When monoclinic ClH₂In₂NO₂(100) surface (P2₁, No. 4) is calculated with HSE06, as a correction to r2SCAN+rVV10, the IP_HSE06 is 8.39 eV and the E_vac − E_CBM (HSE06, most stable face) is 5.62 eV.

When monoclinic AsLiO₅Ti(100) surface (P2₁/c, No. 14) (against: Si) is calculated with HSE06, as a correction to r2SCAN+rVV10, the IP_HSE06 is 8.84 eV and the HSE06 electron affinity is 4.04 eV.